Relaxed structures from a DFT study of the gas-phase protolysis Al(CH3CH(CH3)O)(CH3)I + HI → Al(CH3CH(CH3)O)I2 + CH4

They can include metastable forms and fragments. Learned potentials proposed many of the starting structures.

A free molecule (1 Al, 3 C, 7 H, 2 I and 1 O atoms, singlet), relaxed in ωB97X-D3(BJ):
14
pbc="F F F"
Al 2.29 0.317 0.822
C -1.272 1.032 -0.822
H -2.346 0.858 -0.647
H -1.053 2.091 -0.617
H -1.051 0.833 -1.883
C -0.429 0.129 0.067
H -0.663 0.349 1.127
C -0.684 -1.351 -0.19
H -0.071 -1.973 0.483
H -0.428 -1.605 -1.23
H -1.742 -1.602 -0.017
O 0.948 0.421 -0.172
I 2.012 -0.288 3.167
I 4.488 0.789 -0.088
